MgPt2Al (P4/mmm), neutral Pt-on-Al antisite, 32-atom cell, from the pure elements; MACE-MPA-0 (machine-learned potential); defect formation energy: 1.9 eV
Hf₄Zr₃C₇ (R3̄m, rhombohedral), neutral C-site vacancy (site 4 of 4), pure-element reservoirs, 42-atom supercell; PBEsol; defect formation energy: 1.0 eV
HfTa₄Nb₂C₇ (P1̄, triclinic), neutral Nb-site vacancy, pure-element reservoirs, 28-atom supercell; HSE06 (remark: doubtful: it includes the strain energy of another functional's geometry); defect formation energy: 5.0 eV
dipalladium trioxide (Cmmm, orthorhombic), neutral Pd self-interstitial, palladium-rich, 30 atoms/cell; SevenNet-0 (machine-learned potential) (remark: doubtful: the cells may differ in a second way, such as a distortion that only some of them made, so their differences needn't come from the stated change); defect formation energy: 0.8 eV